At the rev-vdW-DF2 level, a free-standing 2D crystal of TaWS4 (space group Cm, monoclinic) (1L) shows a work function of 5.89 eV.
At the PBE level, a neutral Ge vacancy defect (site 4 of 4) in SnSi2Ge3 (space group Cm, monoclinic) (36-atom supercell) (remark: doubtful) shows a net spin moment of the cell of 0.250 μB and a largest spin moment on one atom of 0.040 μB.
According to PBE+rVV10L, the (001) surface of fcc indium (d_slab = 14.4 Å) (remark: doubtful: it includes the strain energy of another functional's geometry) has a surface energy of 0.49 J/m2. In experiments on In (I4/mmm), the mean surface energy is 0.63 J/m² (generally measured just below the melting point).
At the optB88-vdW level, a free-standing 2D crystal of BiSb5Se9 shows an electron affinity of 5.08 eV.
At the PBEsol level, a substitutional In impurity at the Ga site in zinc-blende gallium bismuthide (1 of 16 replaced) shows a substitution energy of 0.07 eV.
At the PW91 level, a (110) slab of MoNiSi (slab thickness of about 10 Å, surface indexed in the ordered cell) shows a work function of 4.76 eV.
According to r²SCAN+D3(BJ), HfTaSe3Te (space group Pm, monoclinic) has an energy of formation of -1.05 eV/atom.
According to PBEsol, the (100) surface of Ga2Ta3 (space group P4/mbm) (3.4 Å film) has a mean distance to the nearest neighbour of 2.686 Å, a distance between the film's outermost nuclei of 2.509 Å and a shortest distance between two atoms of 2.675 Å.